{"formula": "hexagonal Al2AuAgO4", "sg": "P-6m2", "xc": "r2SCAN + SOC", "remark": "The undoped crystal's own electrons and holes change the coefficient by 10 μV/K or more up to 10¹⁸ per cm³ at 600 K and up to 10¹⁹ at 900 K, and the second set's often at heavier doping and lower temperature too. Those values hang on the gap, and on giving electrons and holes the same relaxation time. r2SCAN usually makes a gap too narrow. HSE06 gives these bands a gap of 1.36 eV", "undoped Seebeck coefficient at room temperature in the density-of-states scattering model [μV/K]": -895}
{"formula": "BaZrN2(001) on top of ZnSb(010)", "xc": "r2SCAN+rVV10 with HSE06 band edges", "barrier height for holes going from BaZrN2 to ZnSb [eV]": 0.11, "barrier height for electrons going from ZnSb to BaZrN2 [eV]": 1.52}
{"formula": "monoclinic IrSrCl6", "sg": "C2/m", "xc": "r2SCAN+rVV10", "modulus of the Ir atomic spin moment with SO coupling [μB]": 0.25, "net spin moment with SOC [μB per formula unit]": 0.53}
{"formula": "tetragonal CuPt2Mn", "sg": "P4/mmm", "xc": "r2SCAN meta-GGA", "formation energy relative to the convex hull [meV per atom]": 19, "electronic density of states at the Fermi level N(EF) [per eV per atom]": 0.34, "γ_bare [mJ/(mol K²)]": 3.20}
{"formula": "monoclinic MnCo4S8", "sg": "C2/m", "xc": "r2SCAN meta-GGA", "Curie temperature (Tc) [K]": 157, "molecular-field ordering temperature [K]": 184, "asymptotic Curie temperature [K]": 184, "bandwidth of the spin-wave dispersion [meV]": 47, "magnon stiffness constant D [meV Å²]": 300, "A_exch [pJ/m]": 2.0}
{"formula": "tetragonal Ga4Rh5Fe", "sg": "P4/mmm", "xc": "r2SCAN meta-GGA", "electronic density of states at the Fermi level N(EF) [per eV per atom]": 0.31, "γ_bare [mJ/(mol K²)]": 7.4}
{"formula": "hexagonal In3Sr5", "sg": "P63/mcm", "xc": "r2SCAN meta-GGA", "electric field gradient (EFG) Vzz at indium nuclei [×10²¹ V/m²]": -18.6, "quadrupole asymmetry parameter for indium": 0.46, "unsigned quadrupole coupling constant (QCC) of In [MHz]": 348, "highest In NQR frequency [MHz]": 56.9}
{"formula": "orthorhombic Al2GeO5", "sg": "Cmcm", "case": "hole carriers", "xc": "HSE06 + SOC", "thermopower at 600 K for a doping level of 1e+18 cm⁻³ [μV/K]": 841, "thermopower at 600 K for a doping level of 1e+19 cm⁻³ [μV/K]": 643, "thermopower at 600 K for a doping level of 1e+20 cm⁻³ [μV/K]": 446, "thermopower at 600 K for a doping level of 1e+21 cm⁻³ [μV/K]": 253}
{"formula": "Ge2TeSe", "sg": "Pm", "xc": "r2SCAN+rVV10", "root-mean-square displacement of Ge along one axis at 0 K [Å]": 0.049, "root-mean-square displacement of Te along one axis at 0 K [Å]": 0.040, "root-mean-square displacement of Se along one axis at 0 K [Å]": 0.048}
{"formula": "SrSn2As2(0001) on top of trigonal SiO2(10-10)", "xc": "r2SCAN+rVV10", "shortest interatomic distance across the interface [Å]": 2.11, "interface dipole [eV]": -0.49}
{"formula": "orthorhombic lithium manganese phosphate", "sg": "Pnma", "xc": "r2SCAN + SOC", "μ_orb of Mn (spins ∥ a) [μB]": 0.002, "orbital moment of Mn for c-axis magnetisation [μB]": 0.002}
{"formula": "trigonal Ni2HgK3F9", "sg": "P-3m1", "xc": "r2SCAN+U", "electric field gradient (EFG) Vzz at mercury nuclei [×10²¹ V/m²]": -7.14, "quadrupole asymmetry parameter for mercury": 0.00, "unsigned quadrupole coupling constant (QCC) of Hg [MHz]": 66.8, "highest Hg NQR frequency [MHz]": 33.4, "electric field gradient (EFG) Vzz at nickel nuclei [×10²¹ V/m²]": 0.033}
{"formula": "monoclinic Au2CoF8", "sg": "C2/m", "xc": "r2SCAN+U+rVV10", "electric field gradient (EFG) Vzz at gold nuclei [×10²¹ V/m²]": -25.5, "quadrupole asymmetry parameter for gold": 0.30}
{"formula": "orthorhombic IrRh2Cr", "sg": "Amm2", "xc": "r2SCAN meta-GGA", "electric field gradient (EFG) Vzz at iridium nuclei [×10²¹ V/m²]": -4.26, "quadrupole asymmetry parameter for iridium": 0.46, "unsigned quadrupole coupling constant (QCC) of Ir [MHz]": 84.1, "highest Ir NQR frequency [MHz]": 43.5}
{"formula": "YFeSb2", "sg": "P4/nmm", "xc": "r2SCAN + SOC", "orbital moment of Fe for c-axis magnetisation [μB]": 0.092, "μ_orb of Fe (spins ∥ a) [μB]": 0.122}
{"formula": "orthorhombic Pt3Ge2", "sg": "Pnma", "xc": "r2SCAN meta-GGA", "lowest plasmon frequency [eV]": 18.73, "localized surface plasmon resonance quality factor −ε1/ε2 at 633 nm": 0.06}
{"formula": "rhombohedral IrCo7MnZr3", "sg": "R3m", "xc": "r2SCAN + SOC", "magnetocrystalline anisotropy coefficient [MJ/m³]": -0.036, "anisotropy energy E_ani [meV per magnetic atom]": -0.0046}
{"formula": "monoclinic AuBa6P2N", "sg": "P21/c", "case": "197Au nuclear gamma resonance (NGR) spectrum", "xc": "r2SCAN+rVV10", "ΔEQ(Au) [mm/s]": -4.48, "electric field gradient (EFG) Vzz at gold nuclei [×10²¹ V/m²]": -42.0, "quadrupole asymmetry parameter for gold": 0.19}
{"formula": "tetragonal BiAl2As", "sg": "I-42d", "xc": "r2SCAN+rVV10 and r2SCAN", "polaron mass for electrons [m0]": 0.12, "hole polaron effective mass [m0]": 0.38}
{"formula": "orthorhombic PtNi2W", "sg": "Pnma", "xc": "r2SCAN meta-GGA", "electric field gradient (EFG) Vzz at platinum nuclei [×10²¹ V/m²]": -2.86, "quadrupole asymmetry parameter for platinum": 0.57}
{"formula": "tetragonal Co4Fe3Ge", "sg": "P4/mmm", "xc": "r2SCAN + SOC", "magnetocrystalline anisotropy coefficient [MJ/m³]": -0.090, "anisotropy energy E_ani [meV per magnetic atom]": -0.0074}
{"formula": "a-As19Te34Se47", "xc": "r2SCAN meta-GGA", "static dielectric constant": 13.280}
{"formula": "monoclinic Pt4Ru2Ni3", "sg": "C2/m", "xc": "r2SCAN meta-GGA", "quadrupole asymmetry parameter for ruthenium": 0.87}
{"formula": "rhombohedral yttrium carbodiimide", "sg": "R-3c", "case": "interstitial Cu atom (Cu(i))", "xc": "r2SCAN with HSE06 band edges", "remark": "further charges may be stable", "(+2/+1) defect level above the top of the valence band [eV]": 0.34}